r²SCAN gives an O atom (neighbours Ga at 1.79 Å (which has 4 O), Ga at 1.83 Å (4 O), In at 2.08 Å (5 O)) in amorphous In-Ga oxide (In:Ga = 1:2) (defect-free, quenched sample 7) (remark: not checked against measurements; a learned potential made the glass) an initial-state oxygen 1s core-electron binding energy minus its mean value in the film without defects of 0.55 eV.
r²SCAN predicts that an O atom (bonded to 4 Zn; 3.21 Å from the defect) at an O vacancy (charge 0; the missing O was bonded to 5 Zn; nearest metals Zn at 1.9 Å, Zn at 2.0 Å, Zn at 2.1 Å, Zn at 2.4 Å and Zn at 2.6 Å) in amorphous Ga-Zn oxide (Ga:Zn = 1:5) (remark: not checked against measurements; a learned potential made the glass; with the core hole its sign may differ) has an initial-state oxygen 1s core-electron binding energy minus its mean value in the film without defects of 0.16 eV and an initial-state chemical shift of the O 1s XPS binding energy from the same atom's defect-free value of 0.06 eV.
r²SCAN gives an O atom (bonded to 2 In and 2 Zn; 3.27 Å from the defect) at an O vacancy holding two H (charge +2; as one H on metal and a hydroxyl; the missing O was bonded to 1 Ga and 3 Zn; nearest metals Zn at 1.9 Å, Zn at 2.0 Å, Zn at 2.3 Å, Ga at 3.1 Å and Zn at 3.4 Å) in amorphous oxide with a metal composition of In:Ga:Zn = 2:1:3 (remark: not checked against measurements; a learned potential made the glass; without the cell's charged background, about 0.2 eV higher per unit of positive charge; with the core hole its sign may differ) an initial-state oxygen 1s core-electron binding energy minus its mean value in the film without defects of 0.65 eV and an initial-state chemical shift of the O 1s XPS binding energy from the same atom's defect-free value of 0.56 eV.
r²SCAN predicts that an O atom (bonded to 4 In; 3.40 Å from the defect) at an O vacancy (charge +2; the missing O was bonded to 1 In and 2 Ga; nearest metals Ga at 2.6 Å, In at 2.7 Å, In at 2.9 Å, Ga at 2.9 Å and Ga at 3.5 Å) in amorphous In-Ga oxide (In:Ga = 2:1) (remark: not checked against measurements; a learned potential made the glass; includes a lasting rearrangement of the glass; without the cell's charged background, about 0.2 eV higher per unit of positive charge; with the core hole its sign may differ) has an initial-state oxygen 1s core-electron binding energy minus its mean value in the film without defects of 0.01 eV and an initial-state chemical shift of the O 1s XPS binding energy from the same atom's defect-free value of -0.37 eV.
r²SCAN predicts that an O atom (bonded to 2 Ga and 1 Zn; 3.90 Å from the defect) at interstitial H (charge -1; as a hydroxyl; nearest metals Ga at 2.5 Å, Zn at 2.6 Å, Ga at 2.7 Å, Zn at 2.8 Å and Ga at 3.0 Å) in amorphous ternary oxide containing gallium and zinc in a mole ratio of 5 to 1 (remark: not checked against measurements; a learned potential made the glass; metals trap two of the electrons; without the cell's charged background, about 0.2 eV higher per unit of positive charge; with the core hole its sign may differ) has an initial-state oxygen 1s core-electron binding energy minus its mean value in the film without defects of 0.08 eV and an initial-state chemical shift of the O 1s XPS binding energy from the same atom's defect-free value of -0.01 eV.
r²SCAN gives an O atom (bonded to 2 Ga; to 3 Ga without the defect; 2.46 Å from the defect) at an O vacancy holding one H (charge -1; as H on metal; the missing O was bonded to 3 Ga; nearest metals Ga at 1.7 Å, Ga at 1.8 Å, Ga at 2.2 Å, In at 3.2 Å and Ga at 3.4 Å) in amorphous ternary oxide containing indium and gallium in a mole ratio of 1 to 5 (remark: not checked against measurements; a learned potential made the glass; metals trap two of the electrons, and in HSE06 such forms are almost never as stable as charge +1; without the cell's charged background, about 0.2 eV higher per unit of positive charge; with the core hole its sign may differ) an initial-state oxygen 1s core-electron binding energy minus its mean value in the film without defects of -1.16 eV and an initial-state chemical shift of the O 1s XPS binding energy from the same atom's defect-free value of -1.01 eV.
r²SCAN gives an O atom (bonded to 3 In and 1 Zn; 3.24 Å from the defect) at an O vacancy holding two H (charge +2; as one H on metal and a hydroxyl; the missing O was bonded to 4 In; nearest metals In at 2.1 Å, In at 2.3 Å, In at 2.3 Å, In at 2.7 Å and Zn at 3.7 Å) in amorphous In-Zn oxide (In:Zn = 2:1) (remark: not checked against measurements; a learned potential made the glass; without the cell's charged background, about 0.2 eV higher per unit of positive charge; with the core hole its sign may differ) an initial-state oxygen 1s core-electron binding energy minus its mean value in the film without defects of -0.33 eV and an initial-state chemical shift of the O 1s XPS binding energy from the same atom's defect-free value of 0.05 eV.
r²SCAN gives an O atom (bonded to 2 In and 2 Zn; 3.89 Å from the defect) at interstitial H (charge -1; as a hydroxyl; nearest metals In at 2.5 Å, In at 2.6 Å, In at 2.8 Å, In at 2.9 Å and In at 3.3 Å) in amorphous ternary oxide containing indium and zinc in a mole ratio of 1 to 2 (remark: not checked against measurements; a learned potential made the glass; metals trap two of the electrons, and in HSE06 such forms are almost never as stable as charge +1; includes a lasting rearrangement of the glass; without the cell's charged background, about 0.2 eV higher per unit of positive charge; with the core hole its sign may differ) an initial-state oxygen 1s core-electron binding energy minus its mean value in the film without defects of -0.11 eV and an initial-state chemical shift of the O 1s XPS binding energy from the same atom's defect-free value of 0.10 eV.
r²SCAN predicts that an O atom (bonded to 2 In and 1 Ga; 3.50 Å from the defect) at an O vacancy holding one H (charge -1; as H on metal; the missing O was bonded to 1 In and 2 Ga; nearest metals Ga at 1.7 Å, In at 1.8 Å, Ga at 2.1 Å, Ga at 3.0 Å and Ga at 3.5 Å) in amorphous oxide with a metal composition of In:Ga:Zn = 2:3:1 (remark: not checked against measurements; a learned potential made the glass; the structure isn't a minimum in HSE06; metals trap two of the electrons, and in HSE06 such forms are almost never as stable as charge +1; includes a lasting rearrangement of the glass; without the cell's charged background, about 0.2 eV higher per unit of positive charge; with the core hole its sign may differ) has an initial-state oxygen 1s core-electron binding energy minus its mean value in the film without defects of -0.12 eV and an initial-state chemical shift of the O 1s XPS binding energy from the same atom's defect-free value of -0.20 eV.
r²SCAN gives an O atom (bonded to 1 In, 1 Ga and 1 Zn; 3.67 Å from the defect) at interstitial H (charge -1; as H on metal; nearest metals Ga at 1.5 Å, In at 2.3 Å, Ga at 3.4 Å, Ga at 3.7 Å and Zn at 3.8 Å) in amorphous oxide with a metal composition of In:Ga:Zn = 3:2:1 (remark: not checked against measurements; a learned potential made the glass; usually not the lowest form at this charge; includes a lasting rearrangement of the glass; without the cell's charged background, about 0.2 eV higher per unit of positive charge; with the core hole its sign may differ) an initial-state oxygen 1s core-electron binding energy minus its mean value in the film without defects of 0.44 eV and an initial-state chemical shift of the O 1s XPS binding energy from the same atom's defect-free value of -0.04 eV.
r²SCAN predicts that an O atom (bonded to 2 Ga and 1 Zn; 3.99 Å from the defect) at interstitial H (charge -1; as H on metal; nearest metals Zn at 1.6 Å, Zn at 1.6 Å, Ga at 2.7 Å, Ga at 3.0 Å and Ga at 3.4 Å) in amorphous Ga-Zn oxide (Ga:Zn = 1:1) (remark: not checked against measurements; a learned potential made the glass; usually not the lowest form at this charge; includes a lasting rearrangement of the glass; without the cell's charged background, about 0.2 eV higher per unit of positive charge; with the core hole its sign may differ) has an initial-state oxygen 1s core-electron binding energy minus its mean value in the film without defects of 0.20 eV and an initial-state chemical shift of the O 1s XPS binding energy from the same atom's defect-free value of 0.10 eV.
r²SCAN predicts that an O atom (bonded to 1 In, 1 Ga and 1 Zn; 3.16 Å from the defect) at an O vacancy holding two H (charge 0; as two H on metals; the missing O was bonded to 2 In, 1 Ga and 1 Zn; nearest metals In at 2.0 Å, Ga at 2.3 Å, Zn at 2.6 Å, In at 2.6 Å and Zn at 3.5 Å) in a-InGaZnO₄ (low density, 4.75 g/cc) (remark: not checked against measurements; a learned potential made the glass; includes a lasting rearrangement of the glass; with the core hole its sign may differ) has an initial-state oxygen 1s core-electron binding energy minus its mean value in the film without defects of 0.28 eV and an initial-state chemical shift of the O 1s XPS binding energy from the same atom's defect-free value of 0.02 eV.
r²SCAN gives an O atom (bonded to 2 Ga and 1 Zn; 3.11 Å from the defect) at an O vacancy holding one H (charge +1; as H on metal; the missing O was bonded to 1 In and 2 Ga; nearest metals Ga at 1.7 Å, In at 2.7 Å, Ga at 2.9 Å, Ga at 3.0 Å and Zn at 3.1 Å) in amorphous oxide with a metal composition of In:Ga:Zn = 1:2:1 (remark: not checked against measurements; a learned potential made the glass; without the cell's charged background, about 0.2 eV higher per unit of positive charge; with the core hole its sign may differ) an initial-state oxygen 1s core-electron binding energy minus its mean value in the film without defects of 0.29 eV and an initial-state chemical shift of the O 1s XPS binding energy from the same atom's defect-free value of -0.19 eV.
r²SCAN gives an O atom (bonded to 2 Ga and 1 Zn; 3.72 Å from the defect) at interstitial H (charge -1; as a hydroxyl; nearest metals Ga at 2.4 Å, Ga at 2.4 Å, Ga at 2.6 Å, Ga at 2.9 Å and Ga at 3.0 Å) in amorphous ternary oxide containing gallium and zinc in a mole ratio of 2 to 1 (remark: not checked against measurements; a learned potential made the glass; metals trap two of the electrons; includes a lasting rearrangement of the glass; without the cell's charged background, about 0.2 eV higher per unit of positive charge; with the core hole its sign may differ) an initial-state oxygen 1s core-electron binding energy minus its mean value in the film without defects of 0.26 eV and an initial-state chemical shift of the O 1s XPS binding energy from the same atom's defect-free value of 0.01 eV.
r²SCAN predicts that an O atom (bonded to 4 In; 3.49 Å from the defect) at an O vacancy holding one H (charge +1; as H on metal; the missing O was bonded to 3 In; nearest metals In at 2.0 Å, In at 2.3 Å, In at 2.3 Å, Zn at 3.0 Å and In at 3.4 Å) in amorphous ternary oxide containing indium and zinc in a mole ratio of 5 to 1 (remark: not checked against measurements; a learned potential made the glass; without the cell's charged background, about 0.2 eV higher per unit of positive charge; with the core hole its sign may differ) has an initial-state oxygen 1s core-electron binding energy minus its mean value in the film without defects of 0.23 eV and an initial-state chemical shift of the O 1s XPS binding energy from the same atom's defect-free value of 0.13 eV.
r²SCAN predicts that an O atom (bonded to 3 Ga; 2.52 Å from the defect) at an O vacancy holding one H (charge -1; as H on metal; the missing O was bonded to 1 In, 1 Ga and 1 Zn; nearest metals Zn at 2.2 Å, Ga at 2.2 Å, In at 2.5 Å, Ga at 2.8 Å and Zn at 3.1 Å) in amorphous oxide with a metal composition of In:Ga:Zn = 1:4:1 (remark: not checked against measurements; a learned potential made the glass; it may ionize in a larger cell; metals trap two of the electrons, and in HSE06 such forms are almost never as stable as charge +1; without the cell's charged background, about 0.2 eV higher per unit of positive charge; with the core hole its sign may differ) has an initial-state oxygen 1s core-electron binding energy minus its mean value in the film without defects of 0.08 eV and an initial-state chemical shift of the O 1s XPS binding energy from the same atom's defect-free value of 0.11 eV.
r²SCAN predicts that an O atom (bonded to 3 In and 1 Zn; 2.87 Å from the defect) at an O vacancy (charge 0; the missing O was bonded to 2 In and 2 Zn; nearest metals In at 1.7 Å, In at 2.0 Å, Zn at 2.1 Å, Zn at 2.5 Å and In at 3.6 Å) in amorphous ternary oxide containing indium and zinc in a mole ratio of 1 to 1 (remark: not checked against measurements; a learned potential made the glass; with the core hole its sign may differ) has an initial-state oxygen 1s core-electron binding energy minus its mean value in the film without defects of 0.05 eV and an initial-state chemical shift of the O 1s XPS binding energy from the same atom's defect-free value of 0.07 eV.
r²SCAN gives an O atom (bonded to 4 Zn; 2.93 Å from the defect) at an O vacancy holding two H (charge 0; as two H on metals; the missing O was bonded to 2 In and 2 Zn; nearest metals Zn at 1.9 Å, In at 2.2 Å, In at 2.5 Å, Zn at 2.7 Å and Zn at 3.6 Å) in amorphous ternary oxide containing indium and zinc in a mole ratio of 1 to 5 (remark: not checked against measurements; a learned potential made the glass; with the core hole its sign may differ) an initial-state oxygen 1s core-electron binding energy minus its mean value in the film without defects of 0.02 eV and an initial-state chemical shift of the O 1s XPS binding energy from the same atom's defect-free value of -0.01 eV.
r²SCAN predicts that an O atom (bonded to 1 In and 2 Zn; 2.95 Å from the defect) at an O vacancy holding one H (charge +1; as H on metal; the missing O was bonded to 1 In and 3 Zn; nearest metals Zn at 2.0 Å, Zn at 2.1 Å, In at 2.4 Å, Zn at 2.8 Å and Zn at 3.4 Å) in amorphous In-Zn oxide (In:Zn = 1:3) (remark: not checked against measurements; a learned potential made the glass; without the cell's charged background, about 0.2 eV higher per unit of positive charge; with the core hole its sign may differ) has an initial-state oxygen 1s core-electron binding energy minus its mean value in the film without defects of -0.43 eV and an initial-state chemical shift of the O 1s XPS binding energy from the same atom's defect-free value of 0.30 eV.
r²SCAN gives an O atom (bonded to 4 In; to 3 In without the defect; 3.95 Å from the defect) at interstitial H (charge -1; as a hydroxyl; nearest metals In at 2.5 Å, In at 2.6 Å, In at 2.6 Å, In at 2.7 Å and In at 3.0 Å) in a-In₂O₃ (remark: not checked against measurements; a learned potential made the glass; it may ionize in a larger cell; metals trap two of the electrons, and in HSE06 such forms are almost never as stable as charge +1; includes a lasting rearrangement of the glass; without the cell's charged background, about 0.2 eV higher per unit of positive charge; with the core hole its sign may differ) an initial-state oxygen 1s core-electron binding energy minus its mean value in the film without defects of -0.32 eV and an initial-state chemical shift of the O 1s XPS binding energy from the same atom's defect-free value of -0.42 eV.
r²SCAN gives an O atom (bonded to 4 In; 2.72 Å from the defect) at an O vacancy holding one H (charge +1; as H on metal; the missing O was bonded to 3 In; nearest metals In at 1.9 Å, In at 2.1 Å, In at 2.3 Å, In at 3.1 Å and Ga at 3.3 Å) in amorphous oxide with a metal composition of In:Ga:Zn = 2:1:1 (remark: not checked against measurements; a learned potential made the glass; without the cell's charged background, about 0.2 eV higher per unit of positive charge; with the core hole its sign may differ) an initial-state oxygen 1s core-electron binding energy minus its mean value in the film without defects of -0.07 eV and an initial-state chemical shift of the O 1s XPS binding energy from the same atom's defect-free value of 0.17 eV.
r²SCAN gives an O atom (bonded to 2 In, 1 Ga and 1 Zn; 3.91 Å from the defect) at interstitial H (charge +1; as a hydroxyl; nearest metals Zn at 2.4 Å, Zn at 2.5 Å, Zn at 2.7 Å, Zn at 2.8 Å and Ga at 3.1 Å) in amorphous oxide with a metal composition of In:Ga:Zn = 3:1:2 (remark: not checked against measurements; a learned potential made the glass; without the cell's charged background, about 0.2 eV higher per unit of positive charge; with the core hole its sign may differ) an initial-state oxygen 1s core-electron binding energy minus its mean value in the film without defects of 0.12 eV and an initial-state chemical shift of the O 1s XPS binding energy from the same atom's defect-free value of 0.02 eV.
r²SCAN predicts that an O atom (bonded to 1 In and 2 Ga; 3.61 Å from the defect) at an O vacancy holding one H (charge +1; as H on metal; the missing O was bonded to 1 In and 2 Ga; nearest metals Ga at 1.9 Å, In at 2.2 Å, Ga at 2.4 Å, Ga at 2.9 Å and Ga at 3.5 Å) in amorphous ternary oxide containing indium and gallium in a mole ratio of 1 to 1 (remark: not checked against measurements; a learned potential made the glass; without the cell's charged background, about 0.2 eV higher per unit of positive charge; with the core hole its sign may differ) has an initial-state oxygen 1s core-electron binding energy minus its mean value in the film without defects of 0.36 eV and an initial-state chemical shift of the O 1s XPS binding energy from the same atom's defect-free value of 0.07 eV.
r²SCAN predicts that an O atom (bonded to 2 In and 2 Zn; 3.25 Å from the defect) at an O vacancy (charge +2; the missing O was bonded to 2 In and 2 Zn; nearest metals Zn at 2.2 Å, In at 2.2 Å, Zn at 2.6 Å, In at 2.6 Å and Ga at 3.3 Å) in amorphous oxide with a metal composition of In:Ga:Zn = 5:1:6 (remark: not checked against measurements; a learned potential made the glass; without the cell's charged background, about 0.2 eV higher per unit of positive charge; with the core hole its sign may differ) has an initial-state oxygen 1s core-electron binding energy minus its mean value in the film without defects of 0.19 eV and an initial-state chemical shift of the O 1s XPS binding energy from the same atom's defect-free value of 0.15 eV.